cubic Lu-Ni-Bi compound LuNiBi (F-43m, No. 216), on the lattice of LuNiSb; PBEsol; mean nearest-neighbour (NN) spacing 2.674 angstrom; average of the 4 shortest interatomic distances from the Bi site 2.674 angstrom
monoclinic ordered GeS0.6Se1.4 (Cm, No. 8), on the lattice of Sn5S3Se7; PBE+D3(BJ); mean nearest-neighbour (NN) spacing 2.572 angstrom; average of the 6 shortest interatomic distances from the Ge site 2.608 angstrom
monoclinic ordered Sn0.25Ge0.75Se0.5S0.5 (Pm, No. 6), +3% biaxial strain in the (001) plane, other dimensions held; rev-vdW-DF2; mean nearest-neighbour (NN) spacing 2.520 angstrom; shortest Se–X distance (X in the first shell) 2.631 angstrom; maximum first-shell bond length around selenium 3.394 angstrom
tetragonal LaRhSi3 (lanthanum rhodium silicide) (I4mm, No. 107), +3.6% shear strain between [100] and [001]; PBEsol; mean nearest-neighbour (NN) spacing 2.510 angstrom; shortest Rh–X distance (X in the first shell) 2.358 angstrom; maximum first-shell bond length around rhodium 2.378 angstrom
monoclinic PdNi3Si4 (palladium nickel silicide) (Pm, No. 6), +2% biaxial strain in the (100) plane, other dimensions held; PBE; mean nearest-neighbour (NN) spacing 2.346 angstrom; shortest Si–X distance (X in the first shell) 2.283 angstrom; maximum first-shell bond length around silicon 2.814 angstrom
orthorhombic ScCdInO4 (scandium cadmium indium oxide) (Imma, No. 74), +3% uniaxial strain along [100], other dimensions held; PBE; mean nearest-neighbour (NN) spacing 2.186 angstrom; shortest In–X distance (X in the first shell) 2.219 angstrom; maximum first-shell bond length around indium 2.244 angstrom
NbGe2 (Fddd), on the lattice of NbSi2; PBE; mean nearest-neighbour (NN) spacing 2.569 angstrom; average of the 14 shortest interatomic distances from the Ge site 2.872 angstrom
Bi2Sb2Te3Se3, sheet, +0.8% biaxial strain in its plane; PBE; mean nearest-neighbour (NN) spacing 2.904 angstrom; vertical distance between the top and bottom atoms 7.613 angstrom; shortest Sb–X distance (X in the first shell) 2.695 angstrom; maximum first-shell bond length around antimony 3.396 angstrom